Calculated properties

thermal ALD of Ni on Ni(111) from Ni(EtCp)2, then O2, then CH3OH, doses: 10 Pa for 2 s then 100 Pa for 10 s then 100 Pa for 10 s, with 5 s purges | a mean-field microkinetic model on optB88-vdW//rev-vdW-DF2 (worse than guessing on published processes) (remark: this model missed its lab check; the model has no sink for the precursor's carbon, so any that stays limits growth; saturation is unsure, as dense layers rebuild the surface) | ALD window start temperature (temperature scan 50 to 400 °C): 150 °C
thermal ALD of Rh on Rh(100) from Rh(acac)(CO)2, then O3, then H2, doses: 10 Pa for 2 s then 100 Pa for 10 s then 100 Pa for 10 s, with 5 s purges, acac: acetylacetonate | a mean-field microkinetic model on optB88-vdW//rev-vdW-DF2 (worse than guessing on published processes) (remark: this model missed its lab check; the model has no sink for the precursor's carbon, so any that stays limits growth; saturation is unsure, as dense layers rebuild the surface; near this end, the cycles swing, perhaps falsely, and their mean is taken) | ALD window start temperature (temperature scan 50 to 400 °C): 75 °C